Computed values

We ran DFT-PBE on P substituting for Te in wurtzite MgTe (space group P63mc) (1 in 18) (remark: doubtful) and found that its M_tot per cell is 0.001 Bohr magnetons and its maximum spin magnetic moment on a single atom is 0.000 Bohr magnetons.
When neutral interstitial H (H_i) in Ba2ScTaO6 (space group Pmm2, No. 25) (30 atoms/cell) is calculated with DFT-PBE (remark: doubtful), the M_tot per cell is 0.166 Bohr magnetons and the maximum spin magnetic moment on a single atom is 0.042 Bohr magnetons.
When a substitutional P impurity at the S site (P_S) (site 2 of 6) in ordered Cd0.25Zn0.75S0.75Se0.25 (space group Cm, No. 8) (8.33% P doping) is calculated with hybrid DFT (HSE06) (remark: doubtful), the M_tot per cell is 0.500 Bohr magnetons and the maximum spin magnetic moment on a single atom is 0.144 Bohr magnetons.
When a neutral vacancy on the N sublattice (V_N) in ordered Sc0.75Al0.25N (space group P-43m, No. 215) (32 atoms/cell) is calculated with revTPSS (remark: doubtful), the M_tot per cell is 0.398 Bohr magnetons and the maximum spin magnetic moment on a single atom is 0.037 Bohr magnetons.
We ran DFT-PBE on a substitutional Si impurity at the B site (Si_B) in c-boron nitride (sublattice concentration 1/27) (remark: doubtful) and found that its M_tot per cell is 0.332 Bohr magnetons and its maximum spin magnetic moment on a single atom is 0.010 Bohr magnetons.
When a substitutional Ag impurity at the Cd site (Ag_Cd) (site 2 of 2) in CdHgZnS3 (space group P3m1, No. 156) (25% Ag doping) is calculated with DFT (r2SCAN) (remark: doubtful), the M_tot per cell is 0.206 Bohr magnetons and the maximum spin magnetic moment on a single atom is 0.042 Bohr magnetons.
We ran DFT-PBE on a neutral vacancy on the As sublattice (V_As) (site 2 of 4) in ordered Ga0.2Al0.8P0.2As0.8 (space group R3m, No. 160) (40 atoms/cell) (remark: doubtful) and found that its M_tot per cell is 0.095 Bohr magnetons and its maximum spin magnetic moment on a single atom is 0.013 Bohr magnetons.
When a substitutional Au impurity at the Zn site (Au_Zn) in AlGaZnO4 (space group Imma, No. 74) (sublattice concentration 1/4) is calculated with DFT-PBEsol, the M_tot per cell is 0.991 Bohr magnetons and the maximum spin magnetic moment on a single atom is 0.378 Bohr magnetons.
When a substitutional Pb impurity at the Li site (Pb_Li) in ilmenite-type lithium metaniobate (space group R-3, No. 148) (sublattice concentration 1/8) is calculated with MS2, the M_tot per cell is 1 Bohr magnetons and the maximum spin magnetic moment on a single atom is 0.434 Bohr magnetons.
We ran DFT (r2SCAN) on a substitutional Bi impurity at the Se site (Bi_Se) in defect chalcopyrite mercury selenogallate (5% Bi doping) and found that its M_tot per cell is 1 Bohr magnetons and its maximum spin magnetic moment on a single atom is 0.193 Bohr magnetons.
When a neutral vacancy on the Ge sublattice (V_Ge) (site 2 of 2) in PbGeC2 (space group P3m1, No. 156) (32 atoms/cell) is calculated with DFT (r2SCAN) (remark: doubtful: the moment doesn't fit the electron count, so bands are partly filled on this k-mesh), the M_tot per cell is 0.763 Bohr magnetons and the maximum spin magnetic moment on a single atom is 0.119 Bohr magnetons.
When a neutral vacancy on the Se sublattice (V_Se) (site 4 of 6) in a sheet of BiSb3Se6 (20 atoms/cell) is calculated with DFT (r2SCAN) (remark: doubtful), the M_tot per cell is 0.222 Bohr magnetons and the maximum spin magnetic moment on a single atom is 0.050 Bohr magnetons.